Calculated properties

Task: estimate the r2SCAN+rVV10 result for the reaction C=C + HBr → C(Br)-CH of one molecule with one C=C bond in C96H54 model of a-C:H at 36 at% H (at one 1.37 Å bond picked for a low product, with the attacked C bonded to 1 H and 2 C, and the double bond's other C to 3 C at angles of 108° and 127° to the bond) (remark: the glass is a bond-switching model; the highest of 2 saddles).
Answer: calculated Γ-point band gap of the cell at the transition state 1.92 eV

Q: What does HSE06 give for the (Mg_B–Mg_B) defect complex in h-BN [#194] (at the measured lattice, charge -1, spin 1/2, about C1 symmetry, nucleus: Mg with 4 N at 1.89 to 2.37 Å, part of the defect, 2.0 Å from the atom with the most spin) (remark: this charge is never the stable one; the isotropic part lacks core polarization)?
A: The smallest-magnitude principal value of the ²⁵Mg hyperfine tensor is 4.58 MHz, the ²⁵Mg principal hyperfine coupling constant of intermediate magnitude is 6.30 MHz and the ²⁵Mg principal hyperfine coupling constant of largest magnitude is 6.43 MHz.

Task: estimate the detailed balance with unit sticking on optB88-vdW//rev-vdW-DF2 result for cyclo-CH(SiH3)CHCHCHCH_ads at the Si/Ti-terminated Ti5Si3(0001) surface (remark: the same calculation in rev-vdW-DF2 missed its lab check on binding energies; the program warned about an electronic state; some starts fell apart, so it may be short-lived).
Answer: desorption rate constant at 200 °C, log10(k/s⁻¹) -9.0, desorption rate constant at 300 °C, log10(k/s⁻¹) -4.3 and desorption rate constant at 400 °C, log10(k/s⁻¹) -1.0

Q: What does r2SCAN+rVV10 give for one H2O molecule in non-crystalline ZrSiO4 (at one cell's bottleneck, in a ring of 4 Zr, 2 Si and 6 O atoms, centred 2.03 Å from the nearest atom of the undisturbed glass, closest contact H to O 1.63 Å, at the transition state) (remark: a learned potential made the glass; for the intact gas, which may also react with the glass; a lower path may be missing)?
A: The highest harmonic normal-mode frequency of the gas species with the glass network fixed is 3650 cm-1, the 2nd highest harmonic eigenfrequency of the guest with the glass immobilised is 3470 cm-1, the harmonic wavenumber ν̃ of the 3rd highest guest mode in a rigid glass matrix is 1550 cm-1, the ω_harm of the guest (4th highest mode, fixed host) is 860 cm-1, the ω_harm of the guest (5th highest mode, fixed host) is 720 cm-1 and the ω_harm of the guest (6th highest mode, fixed host) is 480 cm-1.

Q: What does HSE06 on r2SCAN geometries give for an In atom (bonded to 5 O; 2.04 Å from the defect) at an O vacancy with one H 2.7 Å away (charge -1; as H on metal; the missing O was bonded to 1 In and 3 Zn; the metals nearest to the vacant site are Zn at 1.6 Å, Zn at 1.8 Å, In at 2.0 Å, Zn at 2.2 Å and Zn at 3.1 Å) in amorphous phase of In-Ga-Zn-O with 5:1:6 cation stoichiometry (remark: such values missed their lab check, which had only other elements; a learned potential made the glass; it may ionize in a larger cell; metals trap two of the electrons, and in HSE06 such forms are almost never as stable as charge +1)?
A: The ¹¹⁵In NQCC (C_Q) is 265 MHz.

Task: estimate the HSE06 result for the Be_Si defect in 3C-SiC [#216] (3C polytype, charge 0, spin 1, about C2v symmetry, nucleus: Be with 2 C at 1.78 to 1.79 Å, part of the defect, 2.11 Å from the atom with the most spin).
Answer: isotropic hyperfine coupling constant for ⁹Be 4.98 MHz, ⁹Be dipolar HFC constant A_dip (A∥ = A_iso + 2A_dip) 0.87 MHz, CQ(⁹Be) -1.63 MHz, EFG asymmetry (Vxx − Vyy)/Vzz 0.37, Voronoi spin population of the atom 0.137 electrons and atomic s spin population ρs (PAW sphere) -0.006 electrons

Task: estimate the harmonic transition-state theory on r2SCAN+rVV10//rev-vdW-DF2 result for the reaction ScCp3* → ScCp2* + (Cp)* on Al/Sc-terminated Al3Sc(111) precovered with 2.5 (Cp) per nm² (simulation cell of 2.03 nm² in the surface plane) (remark: the same calculation in rev-vdW-DF2 missed its lab check on clean surfaces' barriers; any barrier to entering the layer is left out; only an estimate, as no saddle converged; may be too fast, as any rise to the separated fragments isn't counted).
Answer: log10 of the reactive sticking probability at 300 °C, assuming no blocking by the layer -4.4

Q: What does optB88-vdW//rev-vdW-DF2 give for the dissociation of adsorbed COH into adsorbed OH and adsorbed carbon on the Si-terminated ZrSi2(021) surface (axis setting c < a < b) (remark: not checked against measurements)?
A: The reaction energy relative to isolated adsorbed species, without coadsorbate interactions is -2.11 eV.

Task: estimate the r2SCAN+rVV10 on rescaled r2SCAN geometries result for He at a vacancy trap on the V sublattice of VSi2 [#180] (He adjacent to 10 Si and 4 V) (remark: not checked against measurements).
Answer: Eb of interstitial He to the vacancy (no ZPE, Eb > 0 for attraction) 3.79 eV and zero-point-corrected vacancy binding energy E_bind of interstitial He (ZPE from r2SCAN, positive when binding is favorable) 3.80 eV

Q: What does r2SCAN+rVV10 give for F-doped Cu(111)/bilayer graphene coincidence interface (lowest-energy site, 1 solute per 0.66 nm², 12:13 surface-cell match, 16.1° rotation, graphene strained -1.5% and -1.5%) (remark: an idealized interface, with no sites tried inside the graphene)?
A: The closest F-Cu separation at the solute atom is 1.99 Å, the closest F-C separation at the solute atom is 2.65 Å, the QTAIM charge of the F solute is -0.74 e and the F solute Voronoi volume is 12.4 Å³.

Q: What does harmonic transition-state theory on r2SCAN+rVV10//rev-vdW-DF2 give for the decomposition of surface-bound CH3C(C)OH to surface-bound CH2C(C)OH and hydrogen adatom on Ir(100) (remark: the same calculation in rev-vdW-DF2 missed its lab check on barriers)?
A: The base-10 logarithm of the forward reaction rate constant in s⁻¹ at 200 °C is 3.5, the base-10 logarithm of the forward reaction rate constant in s⁻¹ at 300 °C is 5.0, the base-10 logarithm of the forward reaction rate constant in s⁻¹ at 400 °C is 6.0 and the base-10 logarithm of the per-site reverse rate constant in s⁻¹ at 300 °C and unit coverages is 4.1.

Q: What does a mean-field microkinetic model on optB88-vdW//rev-vdW-DF2 (worse than guessing on published processes) give for thermal ALD of Rh on Rh(111) from Rh(Me-amd)(CO)2, then Si2H6 (doses: 10 Pa for 2 s then 100 Pa for 10 s, with 5 s purges, Me-amd: N,N'-dimethylacetamidinate) (remark: this model missed its lab check; the model has no sink for the precursor's carbon, so any that stays limits growth; no growth of Rh, with solid SiC favoured; that may be false, as this functional puts deposition too far uphill)?
A: The net Rh GPC at 200 °C is 0.010 atoms/nm².